DFT results

formula & case & method & remark & result \\
\hline
bilayer of GaSe-type In2SSe (Se-In-In-S from the bottom) on InSe in AbbA CaaC stacking & site letters run upward, cations lowercase and anions uppercase, layers constrained to equal in-plane lattice constants & optB86b-vdW & not checked against measurements; sensitive to the choice of valence shells & relative stacking energy (AbbA BccB set to zero) -0.39 meV per unit cell; interlayer separation measured between the facing planes of atoms 3.028 Å \\
a parallel bilayer of GaSe with its upper layer shifted 5/12 of the cell's long diagonal from AbbA AbbA stacking & sites lettered from the bottom, anions in capitals, AbbA BccB is at 1/3 & r2SCAN+rVV10 & not checked against measurements & relative stacking energy (AbbA BccB set to zero) 7.81 meV per unit cell; interlayer separation measured between the facing planes of atoms 3.368 Å; electrostatic potential of the top vacuum region relative to the bottom one -11.3 mV \\
parallel bilayer of InSe with its upper layer shifted 1/6 of the cell's long diagonal from AbbA AbbA stacking & at -2% biaxial strain, sites lettered from the bottom, anions in capitals, AbbA BccB is at 1/3 & r2SCAN+rVV10 & not checked against measurements & relative stacking energy (AbbA BccB set to zero) 48.93 meV per unit cell; interlayer separation measured between the facing planes of atoms 3.566 Å; electrostatic potential of the top vacuum region relative to the bottom one -0.1 mV \\